InAl3SbAs3 in P3m1, +2% biaxial strain in the (0001) plane, other dimensions held by DFT-PBEsol -> calculated smallest direct gap 0.275 eV